First-principles data

HSE06-D3//r2SCAN+rVV10 run on atomic O on bare a-Al2O3, 0.90/nm² coverage (remark: not checked against measurements; one small patch, and a learned potential made the glass) finished: adsorbate binding energy E_b (more negative = stronger binding) = -2.10 eV, energy of adsorption from half an isolated O2 molecule = 0.61 eV
rev-vdW-DF2//r2SCAN+rVV10 run on Ru(acac)3 adsorbed on β-Si3N4(0001) with 6.0 NH2 and 6.0 NH per nm², coverage 0.67 per nm², intact (remark: not checked against measurements) finished: adsorbate binding energy E_b (more negative = stronger binding) = -0.86 eV
vdW-DF2 run on EtNH2 adsorbed on bare Ir(111), 0.98 intact molecules per nm² (remark: the same calculation in r2SCAN+rVV10 missed its lab check) finished: adsorbate binding energy E_b (more negative = stronger binding) = -1.15 eV
rev-vdW-DF2//r2SCAN+rVV10 run on tBuOH adsorbed on α-quartz SiO2(0001) with 9.7 geminal silanols per nm², 0.70 intact molecules per nm² (remark: the same calculation in r2SCAN+rVV10 missed its lab check) finished: adsorbate binding energy E_b (more negative = stronger binding) = -0.72 eV
RPBE//rev-vdW-DF2 run on H2O adsorbed on θ-CuAl2(001) with Al termination (remark: the same calculation in rev-vdW-DF2 missed its lab check) finished: adsorption energy ΔE_ads (exothermic negative) = -0.29 eV
HSE06-D3//r2SCAN+rVV10 run on C2H4/Cl/Si0.5Ge0.5(100)-(2×1) with 1 ML Cl, i.e. one Cl per surface dimer atom, 0.82 intact molecules per nm² (remark: not checked against measurements; one random arrangement of the alloy; at best metastable, as a reacted form is lower in r2SCAN+rVV10) finished: adsorbate binding energy E_b (more negative = stronger binding) = -0.18 eV
vdW-DF2 run on N2O adsorbed on TiN(111), with a full layer of O in the places of the next N, and H on one O in three, coverage 1.08 per nm², intact (remark: not checked against measurements; an idealized termination; at best metastable, as a reacted form is lower in r2SCAN+rVV10) finished: adsorbate binding energy E_b (more negative = stronger binding) = -0.36 eV
RPBE-D3//r2SCAN+rVV10 run on Ta(NtBu)(NEt2)3 adsorbed on bare MgO(100), 0.57 intact molecules per nm² (remark: not checked against measurements) finished: adsorbate binding energy E_b (more negative = stronger binding) = -1.59 eV
rev-vdW-DF2 run on Al(CH3)3/CoAl(110) adsorption system (Al/Co-terminated, 14.3 Al/nm² preadsorbed), surface cell area 0.91 nm² (remark: this method missed its lab check on clean surfaces; an adsorbed state may be short-lived; it may split as it lands) finished: adsorption energy ΔE_ads (exothermic negative) = -1.31 eV, ΔΔE_ads vs. clean surface (positive = weaker binding) = 0.01 eV
r2SCAN+rVV10 run on ethanethiol on the clean Ti(0001) surface, 0.84 intact molecules per nm² (remark: this method missed its lab check; the slab's magnetism is unchecked; the slab's magnetism is probably much exaggerated; at best metastable, as a reacted form is lower in r2SCAN+rVV10) finished: adsorbate binding energy E_b (more negative = stronger binding) = -1.50 eV
HSE06-D3//r2SCAN+rVV10 run on SiCl4 adsorbed on fluorinated wurtzite ZnO(10-10), with 11.9 F per nm², coverage 0.75 per nm², intact (remark: not checked against measurements; the surface is metastable, as it has a lower form; at best metastable, as a reacted form is lower in r2SCAN+rVV10) finished: adsorbate binding energy E_b (more negative = stronger binding) = -0.56 eV
optB88-vdW//rev-vdW-DF2 run on O2 adsorbed on Si-terminated tetragonal MoSi2(112) precovered with 7.3 O per nm², 1.24 nm² cell (remark: the same calculation in rev-vdW-DF2 missed its lab check on clean surfaces; the surface itself rearranges; the layer rearranges into a lower form than its reference; an adsorbed state may be short-lived; it may split as it lands; the layer has a lower arrangement that the search missed; may include a further rebuilding of the surface) finished: adsorption energy ΔE_ads (exothermic negative) = -3.80 eV
RPBE//rev-vdW-DF2 run on CH3F* on Mo(110) (remark: the same calculation in rev-vdW-DF2 missed its lab check) finished: adsorption energy ΔE_ads (exothermic negative) = 0.08 eV, E_form (ref. CH4(g), HF(g), H2(g)) = 1.29 eV
r2SCAN+rVV10 run on NH3 on InP(100)-(2×2) whose top layer is P dimers, each capped by one H, 0.72 intact molecules per nm² (remark: not checked against measurements) finished: adsorbate binding energy E_b (more negative = stronger binding) = -0.51 eV
ωB97M-V//r2SCAN+rVV10 run on BuSH adsorbed on bare Ge(100), with buckled dimers (p(2×2)), 0.78 intact molecules per nm² (remark: the same calculation in r2SCAN+rVV10 missed its lab check) finished: adsorbate binding energy E_b (more negative = stronger binding) = -1.39 eV
rev-vdW-DF2 run on Ti(OiPr)4 adsorbed on bare Cu(111), 0.67 intact molecules per nm² (remark: the same calculation in r2SCAN+rVV10 missed its lab check) finished: adsorbate binding energy E_b (more negative = stronger binding) = -1.36 eV
rev-vdW-DF2//r2SCAN+rVV10 run on MoF6(ads) on freestanding ML-MoS2, 0.72 intact molecules per nm² (remark: not checked against measurements; the gap nearly closes, so it's sensitive to the cell and method) finished: adsorbate binding energy E_b (more negative = stronger binding) = -0.28 eV
r2SCAN+rVV10 run on SiCl4 on a fluorinated rutile TiO2(110) slab with 5.2 terminal and 5.2 bridging F per square nanometre, 0.87 intact molecules per nm² (remark: not checked against measurements; depends on the slab's thickness; the surface is metastable, as it has a lower form) finished: adsorbate binding energy E_b (more negative = stronger binding) = -0.38 eV
RPA+rSE@PBEsol//r2SCAN+rVV10 run on GaMe3 adsorbed on hydroxylated monoclinic HfO2(-111), with 2.3 terminal OH and 2.3 bridging OH per nm², coverage 0.76 per nm², intact (remark: not checked against measurements) finished: adsorbate binding energy E_b (more negative = stronger binding) = -1.33 eV
rev-vdW-DF2 run on AlCl3 on the bare aluminum (111) surface, 0.91 intact molecules per nm² (remark: the same calculation in r2SCAN+rVV10 missed its lab check; counts from the monomer, though the vapour can be largely dimers) finished: adsorbate binding energy E_b (more negative = stronger binding) = -1.30 eV
rev-vdW-DF2 run on trimethyl(pyrrolidino)silane adsorbed on bare W(110), 0.88 intact molecules per nm² (remark: the same calculation in r2SCAN+rVV10 missed its lab check) finished: adsorbate binding energy E_b (more negative = stronger binding) = -1.16 eV
ωB97M-V//r2SCAN+rVV10 run on SiCl4/Si(100) adsorption system, bare p(2×2) substrate with buckled dimers, 0.85 intact molecules per nm² (remark: the same calculation in r2SCAN+rVV10 missed its lab check; at best metastable, as a reacted form is lower in r2SCAN+rVV10) finished: adsorbate binding energy E_b (more negative = stronger binding) = -0.55 eV
r2SCAN+rVV10//rev-vdW-DF2 run on Al(CH3CH(CH2)CH3)2(CH3) adsorbed on Al-terminated Al3Ta(110) (remark: the same calculation in rev-vdW-DF2 missed its lab check; a bond is so stretched that an adsorbate may be little more than its pieces) finished: adsorption energy ΔE_ads (exothermic negative) = -1.67 eV, ΔE_f (vs. Al(s), CH4(g), H2(g)) = 4.92 eV
RPA+rSE@PBEsol//r2SCAN+rVV10 run on H2O on am-InGaZnO4 with a surface OH concentration of 6.9×10¹⁴ cm⁻², 0.86 intact molecules per nm² (remark: not checked against measurements; one small patch, and a learned potential made the glass; the surface is metastable, as it has a lower form) finished: adsorbate binding energy E_b (more negative = stronger binding) = -1.01 eV
r2SCAN+rVV10//rev-vdW-DF2 run on Ru(tmm)(CO)3 adsorbed on Ru(0001) precovered with 3.1 tmm per nm², 1.59 nm² cell, tmm: trimethylenemethane (remark: the same calculation in rev-vdW-DF2 missed its lab check on clean surfaces) finished: adsorption energy ΔE_ads (exothermic negative) = -0.57 eV
rev-vdW-DF2 run on HN(CH3)2 adsorbed on Co/Si-terminated CoSi2(110) (remark: this method missed its lab check) finished: adsorption energy ΔE_ads (exothermic negative) = -1.25 eV, E_form (ref. CH4(g), NH3(g), H2(g)) = 0.64 eV
HSE06-D3//r2SCAN+rVV10 run on CH2F2-adsorbed hydroxylated m-ZrO2 (-111) surface, 4.5 bridging OH groups/nm², 0.75 intact molecules per nm² (remark: not checked against measurements) finished: adsorbate binding energy E_b (more negative = stronger binding) = -0.55 eV
r2SCAN+rVV10 run on tBuOH adsorbed on bare Rh(111), coverage 1.01 per nm², intact (remark: this method missed its lab check) finished: adsorbate binding energy E_b (more negative = stronger binding) = -1.05 eV
RPBE//rev-vdW-DF2 run on Zn(C2H5)(acac) adsorbed on Co(0001), acac: acetylacetonate (remark: the same calculation in rev-vdW-DF2 missed its lab check; a bond is so stretched that an adsorbate may be little more than its pieces; some starts fell apart, so it may be short-lived) finished: adsorption energy ΔE_ads (exothermic negative) = 0.71 eV, ΔE_form (ref. Zn(s), CH4(g), H2O(g), H2(g)) = 8.50 eV
RPBE-D3//r2SCAN+rVV10 run on RuCp2 adsorbed on 4H-SiC(0001), with one H on each top Si atom, 1.02 intact molecules per nm² (remark: not checked against measurements) finished: adsorbate binding energy E_b (more negative = stronger binding) = -0.42 eV
ωB97M-V//r2SCAN+rVV10 run on CH4 adsorbed on fluorinated rutile SnO2(110), with 4.7 terminal F and 4.7 bridging F per nm², coverage 0.78 per nm², intact (remark: not checked against measurements; depends on the slab's thickness) finished: adsorbate binding energy E_b (more negative = stronger binding) = -0.17 eV
ωB97M-V//r2SCAN+rVV10 run on CoCp2 adsorbed on hydroxylated hexagonal La2O3(0001), with 10.0 OH per nm², coverage 0.83 per nm², intact (remark: not checked against measurements; one of several forms of this termination; the surface is metastable, as it has a lower form) finished: adsorbate binding energy E_b (more negative = stronger binding) = -0.80 eV